Simulation summary

monoclinic Ga2O3, N_O–Ga_i complex, charge +2, on the Ga site with 4 O at 1.84 to 1.87 Å and the O site with 3 Ga at 1.84 to 1.94 Å, atom: N with 4 Ga at 1.81 to 1.98 Å, part of the defect | r2SCAN | net Bader charge on N in the ground state: -1.56 e
β-Si3N4(0001) surface with 6.0 NH2 and 6.0 NH groups per nm², N atom (in C2H7AlN; bonded to 2 H and Al; accepting 3 H bonds from N) of the adsorbed product of the step N-AlEt2* + NH3 → N-AlEt(NH2)* + C2H6 (earlier: AlEt3 monomer binds at N-H and loses Et as C2H6), coverage 0.67 per nm² | r2SCAN on r2SCAN+rVV10 geometries (remark: the product may have lower forms) | N Bader charge (ground state): -1.50 e | final-state partial charge on N from Bader analysis, including the charge of the core hole: -1.31 e | ΔN_Bader of the adsorbate (core-hole state minus ground state, overestimates charge transfer): 0.17
wurtzite GaN (space group P63mc), Al on Ga's site next to interstitial F, charge +1 | r2SCAN | Bader charge of one N atom 1.9 Å from the defect center: -1.78 e | Bader charge of one N atom 2.1 Å from the defect center: -1.82 e | Bader charge of one N atom 2.2 Å from the defect center: -1.83 e | Bader charge of one N atom 2.4 Å from the defect center: -0.80 e | Bader charge of one Ga atom 3.0 Å from the defect center: 1.63 e | Bader charge of one Ga atom 3.2 Å from the defect center: 1.64 e
clean α-Al2O3(0001) surface, N atom (bonded to 2 C and Hf) of intact adsorbed Hf(NEtMe)4, coverage 0.73 per nm² | r2SCAN on r2SCAN+rVV10 geometries | N Bader charge (ground state): -1.25 e | final-state partial charge on N from Bader analysis, including the charge of the core hole: -1.19 e | ΔN_Bader of the adsorbate (core-hole state minus ground state, overestimates charge transfer): 0.18